{"formula": "Si₀.₅Ge₀.₅(100)-(2×1) with one Cl per dimer atom", "case": "etch step (*Si)SiCl3 → *SiCl + SiCl2(g) (SiCl2 leaving; once the site has reacted with 2 Cl2), A = 1.22 nm² per surface cell", "xc": "r2SCAN+rVV10", "remark": "this method missed its lab check on barriers; a better way to the gas may need less; includes the strain of a crowded layer; one random arrangement of the alloy", "maximum energy climb along the path through desorption, from any state to a later one [eV]": 0.97}
{"formula": "Ru(EtCp)2 adsorbed on hydroxylated monoclinic ZrO2(-111), with 4.5 bridging OH per nm²", "case": "molecular adsorbate, areal density 0.75 nm⁻²", "xc": "rev-vdW-DF2//r2SCAN+rVV10", "remark": "not checked against measurements", "adsorption energy, negative when adsorption is favourable [eV]": -0.84}
{"formula": "amorphous In-Ga-Zn oxide (In:Ga:Zn = 5:1:3)", "case": "Zn atom (bonded to 4 O; 3.31 Å from the defect) at an O vacancy holding one H (charge -1; as H on metal; the missing O was bonded to 2 In, 1 Ga and 1 Zn; nearest metals Ga at 2.0 Å, In at 2.2 Å, In at 2.2 Å, Zn at 2.3 Å and In at 3.4 Å)", "xc": "r2SCAN meta-GGA", "remark": "such values missed their lab check; a learned potential made the glass; it may ionize in a larger cell; metals trap two of the electrons, and in HSE06 such forms are almost never as stable as charge +1; the sign means little, as η is near 1", "C_Q (e²qQ/h) of ⁶⁷Zn [MHz]": -16.2, "quadrupole asymmetry parameter η": 0.98}
{"formula": "CCN* → C2* + N* on Ni/Si-terminated NiSi(111)", "xc": "rev-vdW-DF2", "C-N bond length in the transition state (breaking bond) [Å]": 2.18, "magnitude of the TS imaginary frequency with the slab atoms held fixed [cm-1]": 271, "Bader charge on the adsorbate in the transition state (net) [e]": -3.35, "ZPVE correction to the forward barrier height [eV]": -0.07}
{"formula": "homogeneous gas reaction of WOCl₄ with CO yielding WCl₄ and CO₂ by transfer of an oxygen atom", "xc": "ωB97X-D3(BJ)", "first product's Hirshfeld charge on tungsten [e]": 0.48, "C–O internuclear separation for the new bond in the second-listed product [Å]": 1.16, "Mayer bond order between the newly bonded C and O atoms in the second product": 2.11, "charge on the carbon centre in the second product by Hirshfeld partitioning [e]": 0.35}
{"formula": "gas-phase dissociation AlMe2(dmp)⁺ → AlMe(dmp) + CH3⁺", "case": "dmp: 3-dimethylaminopropyl", "xc": "ωB97M-V//ωB97X-D3(BJ)", "remark": "not checked against measurements", "E_diss at 0 K [eV]": 6.09}
{"formula": "gas-phase dissociation Si(OH)(OtBu)2 → Si(OtBu)2 + OH", "xc": "B2GP-PLYP-D3(BJ)//ωB97X-D3(BJ)", "remark": "not checked against measurements", "bond dissociation energy D_0 [eV]": 3.45}
{"formula": "reaction SiIN(C(CH3)(NCH3))(CH3)* → SiN(C(CH3)(NCH3))(CH3)* + I* on Sc/Si-terminated ScSi(010) (axes c < a < b)", "xc": "harmonic transition-state theory on optB88-vdW//rev-vdW-DF2", "remark": "the same calculation in rev-vdW-DF2 missed its lab check on barriers; the program warned about an electronic state; the barrier may be far too high, as the path may not begin at the reactant's lowest pose", "200 °C forward rate constant, log10(k/s⁻¹)": 0.6, "300 °C forward rate constant, log10(k/s⁻¹)": 2.7, "400 °C forward rate constant, log10(k/s⁻¹)": 4.1, "log10 of the site-normalized backward rate constant in s⁻¹ at unit coverages, 300 °C": -8.9}
{"formula": "a-TiO₂ (4.1 OH/nm²)", "case": "reaction O-[C3H9Si]* + HfCl4 → O-HfCl3* + [C3H9Si]Cl at a full inhibitor layer of (dimethylamino)trimethylsilane (bound by SiMe3(NMe2) + H* → SiC3H9* + C2H7N; 3.4 per nm²), slab cell with a surface area of 1.46 nm²", "xc": "HSE06-D3(BJ)//r2SCAN+rVV10", "remark": "not checked against measurements; includes a rearrangement of the surface; one patch of a glass that a learned potential made", "energy of the adsorbed products relative to the separated reactants [eV]": -1.44}
{"formula": "monoclinic HfO₂, space group P21/c, doped with strontium (3.12% of cation sites) and containing 1.56% compensating oxygen vacancies", "case": "polar-phase (111) in-plane lattice, ε∥ = -2%, this phase in its lowest-energy epitaxial orientation, single quasirandom Hf₃₁SrO₆₃ supercell", "xc": "r2SCAN+rVV10", "remark": "the monoclinic phase is strongly distorted", "density ρ [g/cc]": 10.037, "effective infrared-active mode frequency [cm-1]": 292}
{"formula": "gaseous Zr(NCO)4", "case": "name: tetrakis(isocyanato)zirconium", "xc": "B2GP-PLYP-D3(BJ)//ωB97X-D3(BJ)", "remark": "not checked against measurements", "IE_v [eV]": 11.02, "adiabatic ionisation potential (AIP) [eV]": 10.65, "EA_vert [eV]": 1.05, "EA_adiab [eV]": 1.65, "anion VDE [eV]": 2.46}
{"formula": "Si–N bond-breaking reaction between H₂SO₄ and Si(OH)₃-NHSiH₃ (silicon nitride in the cluster approximation) under aqueous conditions", "case": "associative route in 1 M pre-associated etchant with 3 extra explicit solvent waters", "xc": "PBE0-D3(BJ)/SMD//B3LYP-D4", "remark": "this method missed its lab check", "Gibbs energy change ΔG for forming the prereaction complex from the separated reactants at 25 °C [kJ/mol]": -0.1, "Gibbs free energy of the first transition state (Si-O bond formation) relative to the separated reactants at 25 °C [kJ/mol]": 28.8, "G_rel of the intermediate (adduct, 25 °C, separated reactants as reference) [kJ/mol]": 1.3, "G(TS2) − G(separated reactants) for the Si–N bond-breaking step at 25 °C [kJ/mol]": 22.1, "Gibbs free energy of the product complex relative to the separated reactants at 25 °C [kJ/mol]": -42.6}
{"formula": "MoF₆ on H-terminated diamond(100)-(2×1), one H per dimer atom", "case": "molecular adsorbate, areal density 0.99 nm⁻²", "xc": "r2SCAN+rVV10", "remark": "the gap nearly closes, so it's sensitive to the cell and method", "surface deformation energy [eV]": 0.00, "deformation energy of the adsorbate [eV]": 0.06, "E_int between the deformed adsorbate and surface [eV]": -0.62, "nonlocal correlation contribution to the adsorption energy (dispersion) [eV]": -0.22}
{"formula": "β-Ga2O3", "sg": "C2/m", "case": "Sn on Ga's site, in its lowest form at each charge", "xc": "r2SCAN meta-GGA", "remark": "not checked against measurements", "relaxation volume in charge state +1 with the Fermi level at the valence band maximum [Å3]": 6.3, "relaxation volume in charge state +1 with the Fermi level at the conduction band minimum [Å3]": 13.5, "rate of change of the formation energy with equibiaxial tensile strain in (001), charge +1, Fermi level at the top of the valence band [meV/%]": -97, "∂E_form/∂ε for [100] uniaxial loading with free lateral relaxation, tensile strain positive, charge +1, Fermi energy at the VBM [meV/%]": -12}
{"formula": "fluorinated monoclinic ZrO₂(1̄11) surface at a F coverage of 18.0 nm⁻²", "case": "reaction Zr(CH3)2* + 2 F* → Zr vacancy + ZrF2(CH3)2(g) at a top Zr atom (originally bonded to already come out onto the surface, 6.4 Å from its site, and has 6 F), for a reconstructed variant of the surface, lateral cell area 1.33 nm²", "xc": "RPBE//r2SCAN+rVV10", "remark": "not checked against measurements; includes a rearrangement of the surface; the surface has many rebuilt forms, and lower ones may exist; the surface is metastable, as it has a lower form", "energy cost of releasing the etch product from the surface into the gas phase [eV]": -0.44}
{"formula": "low-density amorphous InGaZnO₄ (5.24 g/cm³)", "case": "In atom (bonded to 6 O; to 5 O without the defect; 3.42 Å from the defect) at an O vacancy holding two H (charge 0; as two H on metals; the missing O was bonded to 2 In and 2 Zn; nearest metals In at 1.9 Å, In at 2.2 Å, Zn at 2.3 Å, Zn at 2.3 Å and Ga at 3.4 Å)", "xc": "r2SCAN meta-GGA", "remark": "such values missed their lab check, which had only other elements; a learned potential made the glass; the sign means little, as η is near 1", "indium-115 quadrupolar coupling C_Q [MHz]": 226, "quadrupole asymmetry parameter η": 0.91}